Simulation summary

[r2SCAN+rVV10] RhNb2O7 (#52) (remark: the magnetic order is undecided): maximum magnetic moment on an individual atom = 0.46 μB, saturation magnetic polarisation Js = 0.10 T, spin polarization ratio at the Fermi energy (absolute value) = 98 %, energy of the lowest non-ferromagnetic order relative to the ferromagnetic state = 1 meV per magnetic atom
[r2SCAN] BaLa2O4 (#10): magnetization M = 0.00 μB per atom